First-principles data

We ran DFT (PBEsol) on K2AgVCl6 (P-3m1) and found that its bulk elastic modulus is 13 GPa. We ran EAM (force field) on CoNi3Pt4 (P1) and found that its cell volume per atom is 13 Å³/atom.